{"compound": "InGaZnO₄ in the amorphous state", "system": "O atom (neighbours Ga at 1.86 Å (which has 3 O), In at 2.18 Å (5 O), In at 2.19 Å (5 O); 3.08 Å from the defect) at an O vacancy (charge +1; the missing O was bonded to 1 In, 1 Ga and 1 Zn; nearest metals Ga at 1.7 Å, Zn at 2.1 Å, In at 2.4 Å, Zn at 3.0 Å and Ga at 3.5 Å)", "method": "HSE06 on r²SCAN geometries", "remark": "not checked against measurements; a learned potential made the glass; this form is never the stable one in HSE06", "A_iso(¹⁷O) [MHz]": -56.1, "principal ¹⁷O HFCC (smallest in magnitude) [MHz]": -44.9, "intermediate-magnitude ¹⁷O A-tensor principal component [MHz]": -45.2, "largest-magnitude ¹⁷O A-tensor principal component [MHz]": -78.1}